Simulation summary

| Formula | Symmetry | Method | Result |
|---|---|---|---|
| Mg7Zn2In2 | C2/m | r²SCAN | unscreened Drude ħω_p 5.79 eV; smallest eigenvalue of the unscreened plasma frequency tensor 5.40 eV; lowest volume plasmon energy E_p 11.34 eV; localised surface plasmon Q factor (−ε_1/ε_2) for 633 nm light 1.7; solar absorptance at zero transmittance 15 %; visible light transmittance of a 10 nm film 16 % |
| Y4Ir2Zn | R-3m | r²SCAN | unscreened Drude ħω_p 4.14 eV; smallest eigenvalue of the unscreened plasma frequency tensor 4.05 eV; lowest volume plasmon energy E_p 12.08 eV; solar absorptance at zero transmittance 48 %; visible light transmittance of a 10 nm film 39 %; spectral width of the indefinite-permittivity range 0.00 eV |
| SrSc2MgAu4 intermetallic | R-3m | r²SCAN | unscreened Drude ħω_p 3.31 eV; smallest eigenvalue of the unscreened plasma frequency tensor 3.23 eV; lowest volume plasmon energy E_p 11.48 eV; localised surface plasmon Q factor (−ε_1/ε_2) for 633 nm light 0.86; solar absorptance at zero transmittance 35 %; visible light transmittance of a 10 nm film 41 % |
| base-centered orthorhombic (BCO) nitinol | - | r²SCAN | unscreened Drude ħω_p 3.02 eV; smallest eigenvalue of the unscreened plasma frequency tensor 2.56 eV; solar absorptance at zero transmittance 42 %; visible light transmittance of a 10 nm film 21 %; interband ε_2 averaged over 800–2500 nm 46 |
| Sr3IrIn3Ge2 (strontium iridium indium germanide) | P-62m | r²SCAN | unscreened Drude ħω_p 3.06 eV; smallest eigenvalue of the unscreened plasma frequency tensor 2.33 eV; lowest volume plasmon energy E_p 12.27 eV; solar absorptance at zero transmittance 49 %; visible light transmittance of a 10 nm film 23 %; spectral width of the indefinite-permittivity range 0.04 eV |
| CaPt2Al3 intermetallic | C2/m | r²SCAN | unscreened Drude ħω_p 3.99 eV; smallest eigenvalue of the unscreened plasma frequency tensor 3.04 eV; lowest volume plasmon energy E_p 14.90 eV; localised surface plasmon Q factor (−ε_1/ε_2) for 633 nm light 0.92; solar absorptance at zero transmittance 33 %; visible light transmittance of a 10 nm film 37 % |
| GePtSiY | Cmcm | r²SCAN | unscreened Drude ħω_p 4.65 eV; smallest eigenvalue of the unscreened plasma frequency tensor 3.55 eV; lowest volume plasmon energy E_p 17.22 eV; solar absorptance at zero transmittance 43 %; visible light transmittance of a 10 nm film 29 %; spectral width of the indefinite-permittivity range 0.00 eV |
| BaAu4Zn2 intermetallic | I4/mmm | r²SCAN | unscreened Drude ħω_p 4.70 eV; smallest eigenvalue of the unscreened plasma frequency tensor 4.59 eV; localised surface plasmon Q factor (−ε_1/ε_2) for 633 nm light 0.14; solar absorptance at zero transmittance 36 %; visible light transmittance of a 10 nm film 20 %; spectral width of the indefinite-permittivity range 0.00 eV |